DFT results

compound, symmetry, system, functional, remark, result
ZnAu₈Hf₂, "Immm, No. 71", "(001) slab, 12.7 Å film", mBEEF, doubtful: it includes the strain energy of another functional's geometry, surface energy 1.3 J m⁻²
AlHg₂KS₄, "I222, No. 23", "(100) slab, 12.8 Å film", HSEsol+SOC, -, valence band maximum below the vacuum level 6.7 eV
Sc₂Sb₂Se₃Te₃, -, "Pb-on-Sb substitution (3-fold site) in a sheet, 25% Pb", DFT-HSE06, -, calculated widest DOS gap near the Fermi level E_F 0.633 eV; calculated occupied-unoccupied gap 0.000 eV
Zn₄BeSe₃Te₂, "Imm2, No. 44", -, DFT-PBEsol, -, lowest q = 0 optical phonon frequency ν_opt (minus sign if imaginary) 44.82 cm-1
Nb₄SrLi₃O₁₂, "Im3̄, No. 204", "neutral Sr-on-Li antisite defect, 40-atom cell", DFT-r2SCAN, -, mean density of states in a window of roughly ±0.4 eV centred on E_F 0.179 states/eV per atom
Ir₆SrSiAs₃, "P6̄m2, No. 187", "neutral Ir-on-As antisite defect, 33-atom cell", DFT-r2SCAN, -, mean density of states in a window of roughly ±0.4 eV centred on E_F 0.494 states/eV per atom
TlMgO₆I, "P312, No. 149", "neutral interstitial Mg, 27-atom cell", DFT-r2SCAN, -, calculated widest DOS gap near the Fermi level E_F 0.797 eV; calculated occupied-unoccupied gap 0.000 eV
Nb8Mo, I4/mmm, -, DFT-r2SCAN, -, volume per atom 18 Å3/atom
NiPdPtMo, "P4mm, No. 99", -, DFT-PBEsol, -, mean density of states in a window of roughly ±0.2 eV centred on E_F 0.845 states/eV per atom; mean Fermi speed 4.049 10⁵ m/s; Hill-averaged shear modulus G_H 97.75 GPa; E_VRH 259.4 GPa; elastic modulus C11 418.4 GPa; elastic modulus C12 127.2 GPa
geikielite (magnesium titanate), -, -, PBEsol+DMFT, -, largest persistent d-electron local moment in the paramagnet 0.023 Bohr magnetons; instantaneous d-shell moment (maximum over sites) 1.169 Bohr magnetons
C14 Laves phase ScTc2, P63/mmc, -, DFT (LDA), -, mean density of states in a window of roughly ±0.4 eV centred on E_F 0.941 states/eV per atom
GaSnBi, I4mm, "(100) surface, 12.0 Å film", DFT-r2SCAN, -, calculated band gap 0.0 eV